Calculated properties

At the LAK on r2SCAN geometries level, a Ga atom (neighbours O at 1.80, 1.80, 1.86 and 1.97 Å; nearest metal Zn at 2.96 Å; 2.42 Å from the defect) at interstitial H (charge +1; as a hydroxyl; nearest metals Ga at 2.4 Å, In at 2.6 Å, Zn at 2.8 Å, Ga at 3.2 Å and Zn at 3.3 Å) in amorphous InGaZnO4 of low density (4.75 g/cm³) (remark: such values missed their lab check; a learned potential made the glass) shows a ⁷¹Ga NMR quadrupolar coupling parameter C_Q of 27.4 MHz and an asymmetry parameter of the nuclear quadrupole interaction of 0.42.